Task: estimate the LAK on r2SCAN geometries result for an O atom (bonded to 2 In and 1 Zn; to 3 In and 1 Zn without the defect; 2.79 Å from the defect) at an O vacancy (charge +2; the missing O was bonded to 2 In and 2 Zn; nearest metals Zn at 1.7 Å, In at 2.2 Å, In at 2.3 Å, Zn at 2.9 Å and Zn at 3.2 Å) in amorphous In-Zn oxide (In:Zn = 1:2) (remark: such values missed their lab check; a learned potential made the glass).
Answer: quadrupole coupling C_Q of ¹⁷O 2.40 MHz

Q: What does HSE06 on r2SCAN geometries give for an O atom (bonded to 1 In, 1 Ga and 1 Zn; 3.76 Å from the defect) at interstitial H (charge +1; as a hydroxyl; nearest metals Ga at 2.3 Å, In at 2.8 Å, Ga at 3.0 Å, Zn at 3.1 Å and Ga at 3.2 Å) in In-Ga-Zn oxide (amorphous, 1:4:1 metal atomic ratio) (remark: such values missed their lab check; a learned potential made the glass; includes a lasting rearrangement of the glass)?
A: The quadrupole coupling C_Q of ¹⁷O is 5.51 MHz.

Task: estimate the HSE06 on r2SCAN geometries result for an O atom (bonded to 1 In and 3 Zn; 1.96 Å from the defect) at interstitial H (charge +1; as a hydroxyl; nearest metals Zn at 2.3 Å, Zn at 2.5 Å, Zn at 2.5 Å, Zn at 2.5 Å and In at 2.6 Å) in amorphous In-Zn mixed oxide with a molar In-to-Zn ratio of 1:3 (remark: such values missed their lab check; a learned potential made the glass).
Answer: quadrupole coupling C_Q of ¹⁷O 0.95 MHz

Q: What does HSE06 on r2SCAN geometries give for an O atom (bonded to 2 In and 1 Ga; 3.42 Å from the defect) at interstitial H (charge -1; as a hydroxyl; nearest metals Ga at 2.4 Å, Ga at 2.8 Å, Zn at 2.8 Å, In at 2.9 Å and In at 3.1 Å) in In-Ga-Zn oxide (amorphous, 2:3:1 metal atomic ratio) (remark: such values missed their lab check; a learned potential made the glass; it may ionize in a larger cell; metals trap two of the electrons, and in HSE06 such forms are almost never as stable as charge +1; includes a lasting rearrangement of the glass)?
A: The quadrupole coupling C_Q of ¹⁷O is 5.20 MHz.

Q: What does HSE06 on r2SCAN geometries give for an O atom (bonded to 3 In; 3.81 Å from the defect) at an O vacancy holding one H (charge +1; as H on metal; the missing O was bonded to 3 In and 1 Zn; nearest metals In at 1.8 Å, In at 2.0 Å, Zn at 2.2 Å, In at 2.4 Å and In at 3.4 Å) in amorphous In-Zn mixed oxide with a molar In-to-Zn ratio of 5:1 (remark: such values missed their lab check; a learned potential made the glass; includes a lasting rearrangement of the glass)?
A: The quadrupole coupling C_Q of ¹⁷O is 5.66 MHz.

Task: estimate the HSE06 on r2SCAN geometries result for an O atom (bonded to 2 In and 1 Ga; 3.85 Å from the defect) at an O vacancy (charge 0; the missing O was bonded to 3 Ga; nearest metals Ga at 1.5 Å, Ga at 1.5 Å, Ga at 2.4 Å, Ga at 3.0 Å and Ga at 3.0 Å) in amorphous In-Ga mixed oxide with a molar In-to-Ga ratio of 1:2 (remark: such values missed their lab check; a learned potential made the glass).
Answer: quadrupole coupling C_Q of ¹⁷O 3.19 MHz

Q: What does HSE06 on r2SCAN geometries give for an O atom (neighbours Ga at 1.83 Å (which has 4 O), Ga at 1.92 Å (3 O), In at 2.14 Å (6 O); 3.02 Å from the defect) at an O vacancy holding one H (charge -1; as H on metal; the missing O was bonded to 1 In and 2 Ga; nearest metals Ga at 1.3 Å, Ga at 1.8 Å, In at 2.4 Å, Ga at 3.1 Å and Ga at 3.6 Å) in amorphous In-Ga oxide (In:Ga = 1:5) (remark: such values missed their lab check; a learned potential made the glass; the structure isn't a minimum in HSE06; it may ionize in a larger cell; metals trap two of the electrons, and in HSE06 such forms are almost never as stable as charge +1)?
A: The quadrupole coupling C_Q of ¹⁷O is 3.84 MHz and the field-gradient asymmetry η is 0.71.

Q: What does HSE06 on r2SCAN geometries give for an O atom (bonded to 2 In and 1 Ga at 1.86 to 2.20 Å) in In-Ga-Zn oxide (amorphous, 3:2:1 metal atomic ratio) (defect-free, melt-quenched sample 5) (remark: such values missed their lab check; a learned potential made the glass)?
A: The quadrupole coupling C_Q of ¹⁷O is 4.60 MHz.

Task: estimate the r2SCAN result for an O atom (bonded to 1 In and 2 Zn; to 2 In and 2 Zn without the defect; 3.11 Å from the defect) at an O vacancy with two H 3.6 and 3.9 Å away (charge +2; as one H on metal and a hydroxyl; the missing O was bonded to 1 In and 3 Zn; the metals nearest to the vacant site are Zn at 1.7 Å, Zn at 2.2 Å, Zn at 2.2 Å, In at 2.5 Å and Zn at 3.0 Å) in amorphous In-Ga-Zn oxide (In:Ga:Zn = 2:1:3) (remark: such values missed their lab check; a learned potential made the glass).
Answer: quadrupole coupling C_Q of ¹⁷O -3.70 MHz and field-gradient asymmetry η 0.85

Task: estimate the HSE06 on r2SCAN geometries result for an O atom (bonded to 2 In and 1 Ga at 1.95 to 2.11 Å) in amorphous In-Ga mixed oxide with a molar In-to-Ga ratio of 3:1 (defect-free, melt-quenched sample 7) (remark: such values missed their lab check; a learned potential made the glass).
Answer: quadrupole coupling C_Q of ¹⁷O 4.70 MHz

Q: What does r2SCAN give for an O atom (bonded to 2 In and 2 Zn; 3.54 Å from the defect) (the lower in coupling of 2 such) at an O vacancy holding two H (charge +2; as one H on metal and a hydroxyl; the missing O was bonded to 4 In; nearest metals In at 2.1 Å, In at 2.3 Å, In at 2.3 Å, In at 2.7 Å and Zn at 3.7 Å) in amorphous In-Zn oxide (In:Zn = 2:1) (remark: such values missed their lab check; a learned potential made the glass)?
A: The quadrupole coupling C_Q of ¹⁷O is -2.07 MHz and the field-gradient asymmetry η is 0.61.

Task: estimate the r2SCAN result for an O atom (bonded to 2 In and 1 Ga; 2.64 Å from the defect) at an O vacancy with one H 2.9 Å away (charge -1; as H on metal; the missing O was bonded to 2 In, 1 Ga and 1 Zn; the metals nearest to the vacant site are Ga at 1.4 Å, In at 2.0 Å, In at 2.2 Å, Zn at 2.4 Å and Ga at 3.2 Å) in In-Ga-Zn oxide (amorphous, 3:1:1 metal atomic ratio) (remark: such values missed their lab check; a learned potential made the glass; the structure isn't a minimum in HSE06; it may ionize in a larger cell; metals trap two of the electrons, and in HSE06 such forms are almost never as stable as charge +1).
Answer: quadrupole coupling C_Q of ¹⁷O 4.49 MHz and field-gradient asymmetry η 0.22

Q: What does r2SCAN give for an O atom (bonded to 1 In and 2 Ga; 3.96 Å from the defect) at an O vacancy (charge +2; the missing O was bonded to 3 In; nearest metals In at 2.7 Å, In at 2.7 Å, Ga at 2.8 Å, In at 2.9 Å and In at 3.2 Å) in amorphous In-Ga mixed oxide with a molar In-to-Ga ratio of 1:1 (remark: such values missed their lab check; a learned potential made the glass)?
A: The quadrupole coupling C_Q of ¹⁷O is 5.82 MHz and the field-gradient asymmetry η is 0.28.

Q: What does r2SCAN give for an O atom (bonded to 2 In and 1 Ga; 2.86 Å from the defect) at an O vacancy (charge +2; the missing O was bonded to 3 In and 1 Ga; nearest metals Ga at 2.2 Å, In at 2.3 Å, In at 2.8 Å and Ga at 3.9 Å) in In-Ga-Zn oxide (amorphous, 10:1:1 metal atomic ratio) (remark: such values missed their lab check; a learned potential made the glass; includes a lasting rearrangement of the glass)?
A: The quadrupole coupling C_Q of ¹⁷O is 3.10 MHz and the field-gradient asymmetry η is 0.40.

Task: estimate the HSE06 on r2SCAN geometries result for an O atom (bonded to 3 Ga at 1.84 to 2.03 Å) (the higher in coupling of 2 such) in amorphous Ga-Zn mixed oxide with a molar Ga-to-Zn ratio of 5:1 (defect-free, melt-quenched sample 4) (remark: such values missed their lab check; a learned potential made the glass).
Answer: quadrupole coupling C_Q of ¹⁷O 5.70 MHz

Task: estimate the r2SCAN result for an O atom (bonded to 2 In and 1 Ga at 1.86 to 2.14 Å) in amorphous In-Ga mixed oxide with a molar In-to-Ga ratio of 2:1 (defect-free, melt-quenched sample 8) (remark: such values missed their lab check; a learned potential made the glass).
Answer: quadrupole coupling C_Q of ¹⁷O 5.34 MHz and field-gradient asymmetry η 0.73

Q: What does HSE06 on r2SCAN geometries give for an O atom (bonded to 1 Ga and 2 Zn; 3.26 Å from the defect) at an O vacancy holding one H (charge +1; as H on metal; the missing O was bonded to 3 Ga; nearest metals Ga at 1.6 Å, Ga at 2.7 Å, Ga at 3.2 Å, Ga at 3.4 Å and Zn at 3.4 Å) in amorphous Ga-Zn mixed oxide with a molar Ga-to-Zn ratio of 2:1 (remark: such values missed their lab check; a learned potential made the glass)?
A: The quadrupole coupling C_Q of ¹⁷O is 4.59 MHz.

Task: estimate the LAK on r2SCAN geometries result for an O atom (bonded to 3 In; 3.59 Å from the defect) at an O vacancy holding one H (charge +1; as H on metal; the missing O was bonded to 4 In; nearest metals In at 2.2 Å, In at 2.3 Å, In at 2.3 Å, In at 2.6 Å and In at 3.9 Å) in In₂O₃ with an amorphous structure (remark: such values missed their lab check; a learned potential made the glass).
Answer: quadrupole coupling C_Q of ¹⁷O 3.55 MHz

Task: estimate the LAK on r2SCAN geometries result for an O atom (bonded to 1 Ga and 2 Zn; 2.89 Å from the defect) at interstitial H (charge -1; as H on metal; nearest metals Zn at 1.6 Å, Zn at 1.6 Å, Ga at 2.7 Å, Ga at 3.0 Å and Ga at 3.4 Å) in amorphous Ga-Zn mixed oxide with a molar Ga-to-Zn ratio of 1:1 (remark: such values missed their lab check; a learned potential made the glass; usually not the lowest form at this charge; includes a lasting rearrangement of the glass).
Answer: quadrupole coupling C_Q of ¹⁷O 4.66 MHz

Q: What does r2SCAN give for an O atom (bonded to 2 In, 1 Ga and 1 Zn at 1.96 to 2.21 Å) in In-Ga-Zn oxide (amorphous, 4:1:1 metal atomic ratio) (defect-free, melt-quenched sample 6) (remark: such values missed their lab check; a learned potential made the glass)?
A: The quadrupole coupling C_Q of ¹⁷O is -1.13 MHz and the field-gradient asymmetry η is 0.57.

Q: What does HSE06 on r2SCAN geometries give for an O atom (bonded to 2 In, 1 Ga and 1 Zn; 3.23 Å from the defect) at interstitial H (charge +1; as a hydroxyl; nearest metals Ga at 2.6 Å, In at 2.7 Å, In at 2.7 Å, Ga at 3.0 Å and Zn at 3.4 Å) in InGaZnO₄ with an amorphous structure (remark: such values missed their lab check; a learned potential made the glass; includes a lasting rearrangement of the glass)?
A: The quadrupole coupling C_Q of ¹⁷O is -2.85 MHz.

Task: estimate the HSE06 on r2SCAN geometries result for an O atom (bonded to 3 Ga; 3.37 Å from the defect) at interstitial H (charge -1; as H on metal; nearest metals Ga at 1.6 Å, Ga at 2.3 Å, Ga at 3.0 Å, Ga at 3.1 Å and Ga at 3.2 Å) in Ga₂O₃ with an amorphous structure (remark: such values missed their lab check; a learned potential made the glass; usually not the lowest form at this charge).
Answer: quadrupole coupling C_Q of ¹⁷O 4.35 MHz

Task: estimate the HSE06 on r2SCAN geometries result for an O atom (bonded to 1 Ga and 2 Zn; 3.74 Å from the defect) at interstitial H (charge +1; as a hydroxyl; nearest metals Zn at 2.4 Å, Zn at 2.4 Å, Zn at 2.4 Å, Ga at 2.6 Å and Zn at 2.8 Å) in amorphous Ga-Zn mixed oxide with a molar Ga-to-Zn ratio of 1:2 (remark: such values missed their lab check; a learned potential made the glass; includes a lasting rearrangement of the glass).
Answer: quadrupole coupling C_Q of ¹⁷O 5.34 MHz

Q: What does HSE06 on r2SCAN geometries give for an O atom (bonded to 4 Zn; 3.01 Å from the defect) at interstitial H (charge -1; as H on metal; nearest metals Zn at 1.6 Å, Zn at 1.6 Å, Zn at 2.6 Å, Zn at 2.7 Å and Zn at 2.9 Å) in amorphous In-Zn mixed oxide with a molar In-to-Zn ratio of 1:5 (remark: such values missed their lab check; a learned potential made the glass; the structure isn't a minimum in HSE06; usually not the lowest form at this charge; includes a lasting rearrangement of the glass)?
A: The quadrupole coupling C_Q of ¹⁷O is 3.41 MHz.

Q: What does HSE06 on r2SCAN geometries give for an O atom (bonded to 4 Zn; 3.03 Å from the defect) at interstitial H (charge +1; as a hydroxyl; nearest metals Zn at 2.4 Å, Zn at 2.4 Å, Zn at 2.5 Å, Zn at 2.5 Å and Zn at 2.7 Å) in amorphous Ga-Zn mixed oxide with a molar Ga-to-Zn ratio of 1:5 (remark: such values missed their lab check; a learned potential made the glass)?
A: The quadrupole coupling C_Q of ¹⁷O is 2.62 MHz.